At the PBEsol level, Rb substituting for Ba in BaAg3In4 (space group P4/mmm) (1 in 4) shows a DOS within ~0.4 eV of EF of 0.420 states/eV per atom.

According to HSE06, a P-on-In substitution (P_In) in chalcopyrite AgInSe₂ (space group I4̄2d) (on 1 of 10 sublattice sites) has a substitutional energy of 3.22 eV.

According to r2SCAN+D3(BJ), a 2D sheet of AuHS (space group Aem2) (number of layers: 2) has a cleavage energy of 0.40 J m-2.

According to r2SCAN+SOC, the (100) surface of YRh2Zn4 (space group P42/mnm) (11.0 Å film) has a DOS within ~0.2 eV of EF of 0.327 states/eV per atom.

According to r2SCAN+SOC, a N-on-O substitution (N_O) (site 4 of 5) in ordered Mg₀.₂Zn₀.₈O (space group R3m) (N doping level: 20%) (remark: doubtful: the moment doesn't fit the electron count, so bands are partly filled on this k-mesh) has a net magnetic moment of the simulation cell (spin only) of 0.512 μ_B, a maximum site-projected spin moment of 0.329 μ_B and a largest single-atom μ_orb (magnitude) of 0.001 μ_B.

At the r²SCAN level, a Hg-on-Ga substitution (Hg_Ga) (next to 1 As and 3 P) in Ga₃P₂As (space group P6₃mc) (on 1 of 24 sublattice sites) shows a lattice constant a of 3.898 Å, a lattice parameter c of 19.37 Å, a mean dopant–neighbour distance over the 4 closest atoms of 2.514 Å and a ΔV_atom/V_atom of 0.811 %.

According to PBEsol, the (100) surface of RhAs (space group Pnma) (8.4 Å film) has a WF of 4.87 eV.

At the HSE06 level, Sc₈SnSb₅ (space group I4̄) shows a DOS within ~0.4 eV of EF of 0.823 states/eV per atom.

According to PET-OMat-S (machine-learned potential), Au₅Sn₄ (space group I4/m) has an elastic modulus C44 of 15.01 GPa, a Voigt-Reuss-Hill Poisson ratio ν_VRH of 0.418, a longitudinal sound velocity vl (polycrystalline) of 2.573 km/s, a vt (polycrystal) of 0.963 km/s and a Debye characteristic temperature from elastic data of 111.3 K.

According to HSE06, the CdGaAsS (112̄0) surface (space group R3m) (thickness t = 4.0 Å) has a ⟨dNN⟩ of 2.357 Å, a distance between the top and bottom atomic planes of the slab of 2.563 Å and a min. internuclear distance of 2.274 Å.

At the HSE06@PBE level, a (010)-oriented film of KCNS (with a thickness of about 13 Å) shows a calculated Eg^dir of 5.377 eV.

According to PBEsol, a La-on-Ba substitution (La_Ba) (site 2 of 2) in Ba₂MnO₃ (space group C2/c) (on 1 of 8 sublattice sites) (remark: not the ground state) has a substitutional energy of -0.48 eV.